Simulation summary

r²SCAN predicts that a (100) slab of N6Zn (C2, No. 5) (N-terminated, with N, N and Zn beneath, from the bulk band edges) has an ionization energy of 8.2 eV.